At the LDA level, a neutral Ti vacancy (site 2 of 2) in Ti2VMo5N4 in Pmm2 (24-atom cell, from the pure elements) (remark: doubtful: it includes the strain energy of another functional's geometry) shows a formation energy of 3.96 eV.
At the TM level, neutral Se_In in a sheet of InSb₂Se (36-atom cell) shows a density of states within about 0.4 eV of the Fermi level of 0.385 states/eV per atom.
According to GGA-PBEsol, the (100) surface of Y5SbBi4 in Immm (4.4 Å film) has a surface energy of 0.93 J/m².
At the HSE06+D3 level, ordered W₀.₅Mo₀.₅S₀.₅Te₀.₅Se in Cm shows a mean distance from Se to its 3 nearest neighbours of 2.514 Å and a mean distance from Te to its 3 nearest neighbours of 2.685 Å.
At the optPBE-vdW level, MoReS₄ in Pm (remark: doubtful: it includes the strain energy of another functional's geometry) shows a formation energy of -0.71 eV per atom.
According to SOGGA11, AuPdSc₂ in P4/mmm has a density of states within about 0.4 eV of the Fermi level of 0.711 states/eV per atom.
According to rVV10, an isolated sheet of ordered MoS₀.₅SeTe₀.₅ in Cm (2 layers) has a hole mass (harmonic mean over directions) of 3.671 m_e.
According to HSE, Ge₄Se₂Sn₃Te₅ in Cm has a theoretical widest gap near the Fermi level of 0.324 eV and a theoretical gap between filled and empty levels of 0.324 eV.
According to HSE, Cu₂PdY₃ in P4/mmm (remark: doubtful: it includes the strain energy of another functional's geometry) has a formation energy of -0.50 eV per atom.
According to PET-OMAD-S (machine-learned potential), IrRuRh3Pt2 in Cm has a volume of 13.9 Å³ per atom.
According to r²SCAN, a (100) slab of Ag₂Br₂Cl₃Cs₃ in I4/mmm (10.2 Å film) has a theoretical smallest direct gap of 3.212 eV.
According to HSE, BiC₈Ga₈Ta₁₅ in P3m1 has a density of states within about 0.4 eV of the Fermi level of 0.280 states/eV per atom.
According to HISS, the (001) surface of TlFeBr4 in Pnna (15.2 Å film) (remark: not the ground state) has a magnetic moment of 0.83 μB per atom.
According to r²SCAN, O substituting for F in KSnF3 in R-3 (16.7% O) has a net spin moment of the cell of 1 μB and a largest spin moment on one atom of 0.176 μB.
According to WC, BiSbOS2 in Cm has an electron effective mass of 0.21 electron masses.
At the GGA-PBEsol level, a (100) slab of Ag₂GeMgSe₄ in I-4 (5.9 Å film) shows an ionization energy of 5.59 eV.
At the PBEsol+U level, NiV2O6 in Amm2 (remark: doubtful) shows an electron effective mass of 2.08 electron masses.
According to r²SCAN, neutral V_As in AsP₃ in R3 (36-atom cell, P-rich) has a formation energy of 2.59 eV.
According to AM05, neutral V_S in ordered HgS₀.₅Se₀.₅ in I-42d (32-atom cell, from the pure elements) (remark: doubtful: it includes the strain energy of another functional's geometry) has a formation energy of 3.48 eV.
According to r²SCAN, neutral V_N (next to 6 W) in Cr₂N₅W₃ in P-6m2 (40-atom cell) has a mean outward shift of the defect site's first shell of neighbours of -0.041 Å and a largest shift of a host atom of 0.098 Å.
According to HSE06+D3, ordered InTe₀.₂₅Se₀.₅S₀.₂₅ in P2/m has a volume of 31.0 Å³ per atom.
According to r2SCAN+rVV10, Pt_Pd in AlPd in P2₁3 (1 in 16) has a substitution energy of -0.43 eV.
At the vdW-DF2 level, the (10-11) surface of V7Co6 in R-3m (11.9 Å film) shows a density of states within about 0.2 eV of the Fermi level of 1.451 states/eV per atom.
At the SevenNet-0 (machine-learned potential) level, AuBaO₂ in R-3m (remark: doubtful: it relaxed to a cell whose proportions differ from the given one's by over 8%) shows a volume of 24.5 Å³ per atom.